Calculations on WScCa₂S₃O₃ (P1, No. 1) with PET-OMAD-S (machine-learned potential) yield an atomic volume of 16.7 Å3/atom.
With DFT (PBEsol), we obtain for ThCdRb₂Se₄ (P2/m, No. 10) an atomic volume of 30.5 Å3/atom.